DFT results

Q: What does PBEsol give for a neutral vacancy on the sulfur sublattice (site 1 of 3) in Pb₃S₄Sn in Pmn2₁, no. 31 (32-atom cell, from the pure elements)?
A: The energy of formation is 2.14 eV.

Q: What does HSE06 give for a neutral vacancy on the aluminum sublattice in AlAu₂Pd₃ in C2/m, no. 12 (36-atom cell, from the pure elements) (remark: doubtful: it includes the strain energy of another functional's geometry)?
A: The energy of formation is 3.35 eV.

Q: What does r2SCAN give for a neutral vacancy on the platinum sublattice (5-fold site) in Al₄MnPt₃Y₂ in P4̄m2, no. 115 (30-atom cell, from the pure elements)?
A: The energy of formation is 3.34 eV.

Task: estimate the PBEsol result for a neutral carbon interstitial defect in BFeIr in Fdd2, no. 43 (24-atom cell, from the pure elements).
Answer: energy of formation 1.30 eV

Q: What does r2SCAN give for a neutral Kr interstitial in IrAl5 in I4/mcm (24-atom cell, Ir-rich)?
A: The energy of formation is 6.58 eV.

Task: estimate the PBEsol result for a neutral vacancy on the iridium sublattice in B₄HfIr₃ in P3̄, no. 147 (48-atom cell, from the pure elements).
Answer: energy of formation 2.69 eV

Q: What does PET-MAD-S 1.6 (machine-learned potential) give for a neutral vacancy on the francium sublattice in FrRbSb₃ in Fmmm, no. 69 (30-atom cell, from the pure elements)?
A: The energy of formation is 1.84 eV.

Task: estimate the WC result for a neutral Al-on-Au antisite (next to 4 Al, 6 Au, 3 Mg and 1 Sc) in MgScAu4Al2 in R-3m (32-atom cell, from the pure elements) (remark: doubtful: it includes the strain energy of another functional's geometry).
Answer: energy of formation 0.98 eV

Q: What does SevenNet-l3i5 (machine-learned potential) give for a neutral silver-on-gallium antisite in AgGaSr₂ in P4/mmm, no. 123 (32-atom cell, from the pure elements)?
A: The energy of formation is 0.24 eV.

Task: estimate the r2SCAN result for a neutral mercury-on-tin antisite in HgSSn in P1̄, no. 2 (36-atom cell, from the pure elements) (remark: doubtful: it includes the strain energy of another functional's geometry).
Answer: energy of formation 0.46 eV

Q: What does r2SCAN give for a neutral vacancy on the antimony sublattice (site 1 of 4) in AlGa₅Sb₆ in Pmm2, no. 25 (24-atom cell, from the pure elements) (remark: doubtful)?
A: The energy of formation is 3.24 eV.

Q: What does PET-OMat-S+D3(BJ) (machine-learned potential) give for a neutral vacancy on the tin sublattice in a sheet of PdSe₄Sn (36-atom cell, from the pure elements)?
A: The energy of formation is 3.82 eV.